Simulation summary

Task: estimate the TASK result for a Ga vacancy near the interface between Al₂O₃ and In₀.₅Ga₀.₅As(110) (interface 2 (lower In₀.₅Ga₀.₅As (110) vs Al₂O₃), 9.1 Å into In₀.₅Ga₀.₅As, site with 4 As bonds) (remark: one site in one model; the defect moves or rebonds away from this site; the same calculation in HSE06 missed its lab check).
Answer: E(+1/-3) − EV, with EV of In₀.₅Ga₀.₅As 0.42 eV